## Ag2BeSnSe4 in I-42m, Sb incorporated on the Sn sublattice
r2SCAN+rVV10 with HSE06 band edges results
remark: further charges may be stable
N_unpaired (q = 0): 1
N_unpaired (q = -1): 0.00

## Ga7AlAs8 in F-43m, Ga monovacancy, site at 0 0 0, multiplicity 4, Wyckoff letter a
r2SCAN with HSE06 band edges results
N_unpaired (q = -2): 1
N_unpaired (q = -3): 0.00

## KTP-type KGeO(PO4), Ga incorporated on the Ge sublattice, site at 0.13 0.5 0.56, multiplicity 4, Wyckoff letter a
r2SCAN with HSE06 band edges results
N_unpaired (q = +1): 0.00
N_unpaired (q = 0): 1
N_unpaired (q = -1): 0.00

## Y2MoO3(SeO3)3 in P-1, O monovacancy, 2i Wyckoff site with reduced coordinates (0.04, 0.19, 0.39)
r2SCAN with HSE06 band edges results
remark: further charges may be stable
N_unpaired (q = +2): 0.00
N_unpaired (q = +1): 1
N_unpaired (q = 0): 0.00

## Cd4TeSe3 in P-43m, N on Se's site
r2SCAN+rVV10 with HSE06 band edges results
remark: further charges may be stable
N_unpaired (q = 0): 1
N_unpaired (q = -1): 0.00

## Ruddlesden–Popper Sr3Ti2O7 in I4/mmm, Li on Sr's site, site 4e at 0 0 0.18
r2SCAN with HSE06 band edges results
remark: further charges may be stable
N_unpaired (q = +2): 1
N_unpaired (q = -1): 0.00

## ferroelectric LiNbO3 in R3c, Zr on Li's site
r2SCAN with HSE06 band edges results
remark: further charges may be stable
N_unpaired (q = +3): 0.00
N_unpaired (q = +2): 1

## CdGeP2 chalcopyrite, P on the Cd site
r2SCAN with HSE06 band edges results
N_unpaired (q = +2): 1
N_unpaired (q = +1): 0.00
N_unpaired (q = 0): 1
N_unpaired (q = -1): 0.00

## 2H-WTe2, I incorporated on the Te sublattice
r2SCAN+rVV10 with HSE06 band edges results
remark: further charges may be stable
N_unpaired (q = +1): 0.00
N_unpaired (q = 0): 1

## LiMg2RuH7 in P63/mmc, interstitial Ru
r2SCAN with HSE06 band edges results
N_unpaired (q = +4): 0.00
N_unpaired (q = +2): 0.00
N_unpaired (q = +1): 1
N_unpaired (q = 0): 2
N_unpaired (q = -2): 0.00
N_unpaired (q = -3): 1

## ScInO3 in R-3, Mg on In's site
r2SCAN with HSE06 band edges results
remark: further charges may be stable
N_unpaired (q = 0): 1
N_unpaired (q = -1): 0.00

## ZnInGaO4 in R3m, interstitial F atom
r2SCAN with HSE06 band edges results
remark: further charges may be stable
N_unpaired (q = 0): 1
N_unpaired (q = -1): 0.00

## Ca2BiF in P21/c, O on Bi's site
r2SCAN+rVV10 with HSE06 band edges results
N_unpaired (q = +1): 0.00
N_unpaired (q = 0): 1
N_unpaired (q = -1): 0.00

## Ca3AlN3 in P2_1/c, N monovacancy, Wyck. 4e, frac. coords [0.34, 0.07, 0.68]
r2SCAN with HSE06 band edges results
N_unpaired (q = +3): 0.00
N_unpaired (q = +2): 1
N_unpaired (q = +1): 0.00
N_unpaired (q = 0): 1
N_unpaired (q = -1): 2

## Sn(SO3)2 in P2_1/c, Ga incorporated on the Sn sublattice
r2SCAN with HSE06 band edges results
remark: further charges may be stable
N_unpaired (q = 0): 1
N_unpaired (q = -1): 0.00

## CuInHfS4 in Imma, Sn incorporated on the In sublattice
r2SCAN with HSE06 band edges results
N_unpaired (q = +1): 0.00
N_unpaired (q = 0): 1
N_unpaired (q = -1): 0.00